We ran r2SCAN meta-GGA on TiRuAs in P-62m, No. 189 and found that its density is 8.316 g/cm³, its mean distance to the nearest neighbour is 2.529 Å, its lattice constant a is 6.407 Å, its lattice constant c is 3.772 Å and its mean distance from the Ru site to its 4 nearest neighbours is 2.461 Å.

When In7P5As2 in R3m, No. 160 is calculated with SevenNet-l3i5+D3(BJ) (machine-learned potential), the lowest optical phonon at the zone centre (negative if imaginary) is 29.60 cm⁻¹.

When YInGa2N4 in P3m1, No. 156 is calculated with WC, the formation energy is -0.72 eV per atom.

We ran SevenNet-0 (machine-learned potential) on NaIrTe2 in P-3m1, No. 164 and found that its shear modulus (Hill average) is 13.75 GPa, its Young's modulus (Hill average) is 37.69 GPa, its elastic constant C11 is 84.84 GPa, its elastic constant C12 is 53.51 GPa, its elastic constant C13 is 33.77 GPa and its elastic constant C33 is 51.52 GPa.

We ran MS-PBEl on Zr2NbTaN4 in Pmm2, No. 25 and found that its calculated band gap is 0.00 eV.

When rhombohedral LaFeO3 in R-3c, No. 167 (biaxially strained by -1.2% in the (0001) plane) is calculated with HSE06 hybrid DFT, the net magnetic moment is 1.00 μB per atom. When unstrained LaFeO3 (orthorhombic perovskite, Pnma) is measured, the saturation moment per atom is 0.0088 μB (single crystal, in a saturating field, weak ferromagnetic moment of canted antiferromagnet, bulk).

We ran HSE06 hybrid DFT on Hg2Zn4S5Se in R3m, No. 160 (biaxially strained by +2% in the (0001) plane) and found that its lattice constant a is 4.056 Å, its lattice constant c is 58.09 Å, its density is 5.431 g/cm³, its mean distance to the nearest neighbour is 2.395 Å, its shortest distance from Se to its first shell of neighbours is 2.476 Å and its longest distance from Se to its first shell of neighbours is 2.644 Å.

When BaCuO4 in P-1, No. 2 is calculated with DD-r²SCANH, the calculated smallest direct gap is 2.649 eV.

We ran GW (G0W0 from r²SCAN) on Ca3Al2As4 in C2/c, No. 15 and found that its calculated band gap is 2.00 eV.

We ran r2SCAN meta-GGA on NaCaSeCl in R3m, No. 160 (fixed NaSrSeCl cell) and found that its mean distance to the nearest neighbour is 2.959 Å and its mean distance from the Ca site to its 6 nearest neighbours is 2.972 Å.

We ran r²SCAN+D3(BJ) on YFClI in R3m, No. 160 and found that its mean electron effective mass is 0.94 electron masses.

When zincblende SnGe is calculated with TM, the calculated band gap is 0.00 eV.